1. Li2Au4In3 intermetallic [#12], (100)-oriented surface, slab: large: BEEF-vdW, on RPBE's structures (remark: relaxed again to a volume 8% larger than its try's) ΔE_ads of Cl* (DFT, BEEF-vdW) -1.26 eV
2. LaMg3Ru [Pnma], (101) surface, slab: large: BEEF-vdW, on RPBE's structures ΔE_ads of Cl* (DFT, BEEF-vdW) -2.53 eV